DFT results

clean RuAl(110), I atom (bonded to 2 Ru of the surface; one of 3 alike) of reacted SiI4 (split into ISi (on Ru) and 3 × I (on Ru)), coverage = 1.00/nm2 by r2SCAN+rVV10 (remark: other products may be lower) -> iodine–ruthenium bond distance to the surface 2.69 angstrom, height z (z = 0 at the top heavy atom of the adsorbate-free surface) 2.3 angstrom